{"formula": "AlGaAs2(0 1 0) slab", "sg": "Cm, monoclinic", "case": "11.9 Å film", "xc": "LDA", "computed bandgap energy [eV]": 1.3}
{"formula": "silver indium disulfide (AgInS2)", "sg": "P3m1, trigonal", "case": "(11-20) facet, 4.1 Å film", "xc": "PBEsol", "mean nearest-neighbour distance [angstrom]": 2.397, "slab thickness between the outermost nuclei [angstrom]": 2.984, "smallest interatomic separation [angstrom]": 2.387}
{"formula": "MgZn2O3", "case": "(010) film, about 15 Å thick ({110} on the underlying cubic axes)", "xc": "LDA", "EA [eV]": 5.1}
{"formula": "Sb2SeTe2", "sg": "R3m", "case": "Si substituting for Sb (next to 3 Se and 3 Te), 1 in 14", "xc": "HSE06", "computed HOMO-LUMO energy gap ΔEHL [eV]": 0.076, "net spin magnetisation per cell [μB]": 1, "highest spin moment of any atom [μB]": 0.031}
{"formula": "W3MoS4Te4", "sg": "Pm", "case": "P substituting for S (site 2 of 4), 1 in 8", "xc": "r²SCAN+D3(BJ)", "substitution energy [eV]": 1.3}
{"formula": "InAl3N4", "sg": "P3m1, trigonal", "case": "Zn at the Al position (Zn_Al) (site 1 of 3), 1 in 12", "xc": "optB86b-vdW", "remark": "doubtful: it includes the strain energy of another functional's geometry", "substitution energy [eV]": 4.2}
{"formula": "IrNiGe2(0 1 0) slab", "sg": "P2_1/m, monoclinic", "case": "7.2 Å film", "xc": "PW91", "near-Fermi-level density of states (DOS, window half-width ≈ 0.2 eV) [states/eV per atom]": 0.603}
{"formula": "calcium subnitride (Ca2N)", "sg": "R-3m, rhombohedral", "case": "(11-20) facet, 7.1 Å film", "xc": "r2SCAN", "E_surf [J/m2]": 0.9}
{"formula": "Al4As3Sb", "sg": "Cm", "case": "(010) surface, 6.2 Å film", "xc": "PBE", "mean nearest-neighbour distance [angstrom]": 2.494, "slab thickness between the outermost nuclei [angstrom]": 4.919, "smallest interatomic separation [angstrom]": 2.443}
{"formula": "PtPd5Si3", "sg": "Amm2", "case": "neutral Pd vacancy (site 1 of 3), 36-atom cell, from the pure elements", "xc": "PBEsol", "defect formation enthalpy ΔHf [eV]": 1.6}
{"formula": "Co3Ga(0001) slab", "sg": "P6_3/mmc, hexagonal", "case": "6.1 Å film", "xc": "r2SCAN", "workfunction [eV]": 4.9}
{"formula": "tin(IV) oxide (SnO2)", "sg": "P4_2/nmc, tetragonal", "case": "(1 0 0) facet, 14.4 Å film", "xc": "LDA", "IP [eV]": 7.0, "measured": "SnO2 (P42/mnm): ionisation energy 7.9 eV"}
{"formula": "SnGeBi2Sb2Te8", "sg": "C2/m", "xc": "LAK", "computed bandgap energy [eV]": 0.0}
{"formula": "TiWO5", "sg": "Pmn21", "xc": "PBE", "mh* (harmonic average over directions) [m₀]": 2.349, "Voigt–Reuss–Hill shear modulus [GPa]": 48.50, "Hill-averaged Young's modulus [GPa]": 128.9}
{"formula": "Ge3Si", "sg": "P3m1", "case": "neutral Ge vacancy (site 4 of 9), 36-atom cell, Ge-rich", "xc": "PBEsol", "remark": "doubtful: it includes the strain energy of another functional's geometry", "defect formation enthalpy ΔHf [eV]": 2.5}
{"formula": "WNbS4", "case": "2D form", "xc": "LDA", "a-axis length [angstrom]": 3.208, "b lattice parameter [angstrom]": 5.566, "mean nearest-neighbour distance [angstrom]": 2.395, "height difference Δz between the highest and lowest atoms [angstrom]": 3.111, "mean interatomic distance between niobium and its 6 nearest neighbouring atoms [angstrom]": 2.428}
{"formula": "Ag3Ga", "sg": "Pm-3m, cubic", "case": "Zn at the Ga position (Zn_Ga), 1 in 8", "xc": "r2SCAN", "a-axis length [angstrom]": 4.072, "⟨dNN⟩ (dopant site, 12-fold coordination) [angstrom]": 2.870, "ΔV/V (per-atom volumes) [%]": -0.538}
{"formula": "AgGaSeTe(11-20) slab", "sg": "P3m1, trigonal", "case": "7.7 Å film", "xc": "PBE+D3(BJ)", "IP [eV]": 5.3}
{"formula": "molybdic oxide (MoO3)", "sg": "Pm-3m, cubic", "case": "Ta at the Mo position (Ta_Mo), 1 in 8", "xc": "PBE+rVV10L", "remark": "doubtful: it includes the strain energy of another functional's geometry", "substitution energy [eV]": -1.7}
{"formula": "CdSnSb2", "sg": "R3m, rhombohedral", "xc": "PET-OMat-S (machine-learned potential)", "Voigt–Reuss–Hill shear modulus [GPa]": 10.08, "Hill-averaged Young's modulus [GPa]": 27.56, "c11 [GPa]": 55.31, "c12 [GPa]": 36.23, "c13 [GPa]": 20.61, "c33 [GPa]": 50.64}
{"formula": "aluminium oxide (Al2O3)", "sg": "R3m, rhombohedral", "case": "Cd at the Al position (Cd_Al) (5-fold site), 1 in 14", "xc": "r2SCAN", "net spin magnetisation per cell [μB]": 1, "highest spin moment of any atom [μB]": 0.255}
{"formula": "NbCoPb", "sg": "F-43m", "case": "(110) surface, 8.5 Å film", "xc": "PBEsol", "E_surf [J/m2]": 2.0}
{"formula": "ZnScAlO4", "sg": "Imma, orthorhombic", "xc": "HSE06", "computed bandgap energy [eV]": 5.2}
{"formula": "Mg2CaCl6", "case": "2D form", "xc": "PBE", "computed bandgap energy [eV]": 5.6}